A neutral At interstitial in RaCoO6At (space group P312) (relative to the pure elements, supercell of 27 atoms) was studied in PBEsol, where its ΔEf equals 3.00 eV.

Within r2SCAN+SOC, the (001) facet of scandium platinum germanide ScPtGe (space group Pnma) (11.1 Å thick film) (remark: doubtful) is found to have an average DOS within approximately ±0.2 eV of the Fermi level of 0.485 states/eV per atom.

A freestanding sheet of TiS2I2 (space group C2/m) (3L) was studied in rVV10, where its ionization energy equals 5.88 eV.

BaLaO2I (space group I4mm) was studied in optPBE-vdW, where its mean atomic volume equals 26.4 A^3/atom.

Within r2SCAN, LuMn4Al8 intermetallic (space group C2/m) is found to have an average DOS within approximately ±0.4 eV of the Fermi level of 0.564 states/eV per atom.

Within MACE-MPA-0 (machine-learned potential), the (10-10) facet of PdNiSn intermetallic (space group P-62m) (12.2 Å thick film) is found to have a surface formation energy of 1.26 J m⁻².

Within r2SCAN+D3(BJ), Se incorporated on the O sublattice in cubic perovskite SrSiO3 (1 in every 24 substituted) is found to have a substitutional energy of 7.50 eV.

Within PBEsol, Ba2Sc2Au2Te3Se3 (space group Pm) is found to have a formation energy from the elements of -1.23 eV per atom.

The neutral Zn vacancy (next to 1 Se and 3 Te) in CdZn2Se2Te (space group P3m1) (24 atoms per supercell) was studied in HSE06, where its calculated widest gap in the density of states around EF equals 1.408 eV and its calculated HOMO-LUMO energy gap ΔEHL equals 0.000 eV.

Within HSE06, Pb incorporated on the Ti sublattice (8-fold site) in titanium silicide Ti5Si3 (space group P6_3/mcm) (1 in every 30 substituted) is found to have an average DOS within approximately ±0.4 eV of the Fermi level of 0.444 states/eV per atom.

Within r2SCAN, the neutral Ca vacancy (13-fold site) in Ca6AuAg intermetallic (space group I4/mmm) (relative to the pure elements, supercell of 32 atoms) is found to have a ΔEf of 1.41 eV.

Within HISS, the (101) facet of Hf4Ru5Sn intermetallic (space group P4/mmm) (9.5 Å thick film) is found to have a calculated energy gap of 0.00 eV.

A neutral Ga-on-As antisite (site 1 of 2) in ordered GaAs0.75Sb0.25 (space group I-42m) (relative to the pure elements, supercell of 40 atoms) was studied in MACE-MPA-0 (machine-learned potential), where its ΔEf equals 1.16 eV.

The (001) facet of Li2AuSn2 intermetallic (space group I4_1/amd) (4.9 Å thick film) was studied in PBEsol (remark: doubtful), where its average DOS within approximately ±0.2 eV of the Fermi level equals 0.630 states/eV per atom.

Within r2SCAN, a neutral Pd vacancy in RuRh5Pd2 (space group I4/mmm) (32-atom cell) is found to have an average nearest-neighbor outward relaxation at the defect site of -0.041 angstrom and a maximum atomic displacement in the host lattice of 0.099 angstrom.

Within r2SCAN, Cu substituting for Ni (site 2 of 5) in MnFe5CoNi5 (space group P4mm) (5% Cu) (remark: doubtful: it relaxed to a cell whose proportions differ from the given one's by over 8%) is found to have an average DOS within approximately ±0.4 eV of the Fermi level of 0.671 states/eV per atom, a spin polarization P close to the Fermi level of -55.17 %, a net spin magnetization integrated over the cell of 93.14 μB and a maximum spin magnetic moment on a single atom of 3.521 μB.

Within r2SCAN, Pt incorporated on the Al sublattice in double perovskite Sr2AlTaO6 (space group Fm-3m) (1 in every 4 substituted) is found to have a substitutional energy of 9.10 eV.

Within r2SCAN+rVV10, the (010) facet of Sc3NiCu2 intermetallic (space group Cmmm) (13.4 Å thick film) is found to have an average DOS within approximately ±0.2 eV of the Fermi level of 0.769 states/eV per atom.

Within r2SCAN, the iridium platinum nickel silicide IrPt4NiSi4 (space group Pm) is found to have a unit-cell edge length a of 3.173 angstrom, a b lattice parameter of 7.414 angstrom, a unit-cell edge length c of 6.287 angstrom, a volumetric mass density of 13.27 g cm⁻³, a mean nearest-neighbor separation of 2.437 angstrom and a mean separation ⟨d⟩ between iridium and its 9 closest neighbors of 2.619 angstrom.

Vanadium incorporated on the Mo sublattice (8-fold site) in Nb3WMo2Co7 intermetallic (space group R3m) (1 in every 8 substituted) was studied in r2SCAN (remark: doubtful: it includes the strain energy of another functional's geometry), where its substitutional energy equals -0.30 eV.

Within HSE06+D3(BJ), a freestanding sheet of strontium thorium bromide SrThBr6 (space group Pmma) (2L) is found to have an ionization energy of 7.42 eV.

The neutral Se vacancy (site 4 of 4) in SnPt3S4Se4 (space group Cm) (36 atoms per supercell) was studied in r2SCAN+D3(BJ), where its calculated HOMO-LUMO energy gap ΔEHL equals 0.131 eV.

Co incorporated on the Ti sublattice in MAX-phase Ti2AlN (1 in every 16 substituted) was studied in r2SCAN, where its average DOS within approximately ±0.4 eV of the Fermi level equals 0.408 states/eV per atom, its spin polarization P close to the Fermi level equals -0.34 %, its net spin magnetization integrated over the cell equals 2 μB and its maximum spin magnetic moment on a single atom equals 1.702 μB.

Within MACE-MPA-0 (machine-learned potential), the indium gallium aluminum phosphide InGa2Al2P5 (space group Cm) is found to have a mean atomic volume of 21.9 A^3/atom.

Co4Ni5Cu intermetallic (space group Cm) was studied in PBEsol, where its mean atomic volume equals 10.5 A^3/atom.

The neutral S vacancy (site 4 of 4) in a sheet of hafnium platinum sulfide Hf3PtS8 (36 atoms per supercell) was studied in PBEsol (remark: doubtful), where its E_vac − E_CBM equals 4.98 eV.

The (010) facet of magnesium rhodium nickel antimonide Mg2RhNiSb2 (space group Ibam) (12.4 Å thick film) was studied in HISS, where its calculated energy gap equals 0.00 eV.

MgScPt (space group P31m) was studied in r2SCAN, where its average DOS within approximately ±0.4 eV of the Fermi level equals 0.705 states/eV per atom.

Within r2SCAN, ScAuSnS2Se (space group Cmcm) is found to have a unit-cell edge length a of 3.887 angstrom, a b lattice parameter of 14.21 angstrom and a unit-cell edge length c of 10.22 angstrom.

The neutral Pd vacancy (site 1 of 2) in MgPtPd4 intermetallic (space group Cmmm) (36 atoms per supercell) was studied in HSE06, where its average DOS within approximately ±0.4 eV of the Fermi level equals 0.643 states/eV per atom.

Within HSE06, Mn incorporated on the Ti sublattice in titanium niobium silicide Ti2NbSi2 (space group P4/mbm) (1 in every 12 substituted) is found to have an average DOS within approximately ±0.4 eV of the Fermi level of 0.370 states/eV per atom, a spin polarization P close to the Fermi level of 4.28 %, a net spin magnetization integrated over the cell of 2.721 μB and a maximum spin magnetic moment on a single atom of 3.788 μB.

WTe2 (space group Pmn21) was studied in PET-OMAD-S (machine-learned potential) (remark: doubtful: it includes the strain energy of another functional's geometry), where its formation energy from the elements equals -0.07 eV per atom. Experiment gives it a formation enthalpy of -38 kJ/mol (single crystal, 298.15 K, fluorine combustion calorimetry).